Calculated properties

CH2 on CH2CHCH2-precovered Ir(111) (2.9 CH2CHCH2/nm²), surface cell area 1.03 nm² by RPBE//rev-vdW-DF2 (remark: the same calculation in rev-vdW-DF2 missed its lab check on clean surfaces; an adsorbed state may be short-lived) => change in E_ads with respect to the pristine surface (positive = less strongly bound) 0.25 eV
amorphous mixed oxide of indium, gallium and zinc in the atomic proportions 5:1:6, Zn atom (bonded to 5 O; 3.92 Å from the defect) at interstitial H (charge +1; as a hydroxyl; nearest metals Zn at 2.4 Å, Zn at 2.4 Å, In at 2.6 Å, Ga at 2.7 Å and In at 2.9 Å) by HSE06 on r2SCAN geometries (remark: such values missed their lab check; a learned potential made the glass) => ⁶⁷Zn NQCC (C_Q) -24.6 MHz
(2×1)-reconstructed Si0.5Ge0.5(100) surface with each dimer atom terminated by one fluorine atom, etch step F2(g) → F (on a further Ge and a further Si) + F (on the site's neighbour Si), with the surface's Ge-Si parted (the first reaction of F2 near the Ge-Si dimer bond of (*Ge)(*Si)(*SiF)GeF), at a site with one Ge that starts bonded to F at 1.75, Si at 2.40, Si at 2.47 and Ge at 2.44 Å, 1.22 nm² cell by RPBE//r2SCAN+rVV10 (remark: not checked against measurements; one random arrangement of the alloy) => adsorption energy E_ads before reaction (negative = exothermic) 0.19 eV, reaction energy ΔE_r (product relative to isolated reactants) -5.76 eV
I adsorbed on clean InP(110), coverage 4.1 nm⁻², removal of one surface atom as InI(g), 1.47 nm² surface cell by RPBE//r2SCAN+rVV10 (remark: not checked against measurements; a rebuilt layer, which a real surface needn't reach; an upper bound) => lowest-energy removal cost among the sites examined, any ligands taken off the surface 1.59 eV
hydroxylated (001) surface of monoclinic HfO2 with 7.6 bridging OH groups per nm², band of the O-H stretch of OH bonded to two Hf (one mode per cell) at the reacting site before the step O-H* + O-HfCl3* → (O)2HfCl2* + HCl (earlier: HfCl4 binds at O-H and loses Cl as HCl; one surface proton had also moved), cell area 1.1 nm² by r2SCAN+rVV10 (remark: not checked against measurements) => surface-normal component of the infrared intensity per cell 25 km/mol
breakdown of RuH(PF3)2 already adsorbed on Al/Ru-terminated RuAl(110) into RuH(PF3)* and PF3* by rev-vdW-DF2 (remark: this method puts whole depositions too far uphill; a ligand is bound by another atom than usual) => surface reaction energy ΔE, each adsorbate in its own cell -0.79 eV
surface step ZrF4* + AlI3* → AlFI3* + ZrF3* at the Al-terminated (110) facet of D0_23-type ZrAl3 by harmonic transition-state theory on rev-vdW-DF2 (remark: this method missed its lab check on barriers; close to its periodic image, so may depend on the cell's size; further bonds break past the saddle) => lg(k_f/s⁻¹) at 200 °C, site-normalised, unit coverages -2.4, lg(k_f/s⁻¹) at 300 °C, site-normalised, unit coverages 0.5, lg(k_f/s⁻¹) at 400 °C, site-normalised, unit coverages 2.5, log10 of the reverse reaction rate per site in s⁻¹ at unit coverages and 300 °C 13.1
hydroxylated wurtzite ZnO(10-10), with 3.0 terminal OH, 3.0 bridging OH and 3.0 H2O per nm², surface O atom (bonded to H and Zn, and to In of the adsorbate; donating an H bond to O; level with the adsorbate-free surface's top heavy atom) beside the adsorbed product of the step O-H* + InMe3 → O-InMe2* + CH4, coverage 0.75 per nm² by r2SCAN on r2SCAN+rVV10 geometries (remark: the product may have lower forms) => ground-state Bader charge of O -1.32 e, Bader charge on core-ionised O, counting the hole's positive charge -0.83 e
gaseous IrCl(CO)2, name: dicarbonylchloroiridium by binary-encounter-Bethe (BEB) theory on G0W0 levels//ωB97X-D3(BJ) (remark: not checked against measurements) => total electron-impact ionization cross section at 70 eV 15.1 Å², total electron-impact ionization cross section at 100 eV 15.0 Å², total electron-impact ionization cross section at 200 eV 12.3 Å², total electron-impact ionization cross section at 500 eV 7.41 Å², total electron-impact ionization cross section at 1000 eV 4.55 Å²
excess Cd atom in non-crystalline InGaZnO4, in charge state +2, mean value across supercells by PBEsol on r2SCAN geometries (remark: not checked against measurements; a learned potential made the glass; a lower path may be missing; the glass settles at the lowest site, which raises the barrier) => energy barrier to migrate 10 Å from the most stable site 2.13 eV
quartz (SiO2) (space group P3221, #154), substitutional phosphorus impurity at the oxygen site (PO) by HSE06 (remark: this charge state isn't settled) => closest phosphorus–oxygen distance, charge state +4 1.72 Å, P off-site displacement, q = +4 1.49 Å
V_O near the orthorhombic HfO2(100)/amorphous SiO2 interface, interface 2, 4.5 Å deep in orthorhombic HfO2, Hf coordination 3 by HSE06 (remark: one site in one model; this method missed its lab check) => isotropic 177Hf hyperfine parameter at the most spin-polarized atom in charge state -1 -30.2 MHz